1. 4H-SiC, Ag$_{\mathrm{i}}$ center, 4H polytype, charge 0, spin 1/2, about Cs symmetry, nucleus: C with 4 Si at 1.88 to 1.90 Å, 2.88 Å from the atom with the most spin, mean of 2 alike: r²SCAN on HSE06 geometries (remark: this charge is never the stable one) spin-up minus spin-down electron count in the atom's Voronoi cell 0.036 electrons
2. monoclinic HfO$_{2}$, (Ba$_{\mathrm{Hf}}$–Ta$_{\mathrm{Hf}}$) defect complex, charge -2, spin 1/2, about C1 symmetry, nucleus: Hf with 7 O at 2.04 to 2.23 Å, 3.38 Å from the atom with the most spin: r²SCAN on HSE06 geometries spin-up minus spin-down electron count in the atom's Voronoi cell 0.009 electrons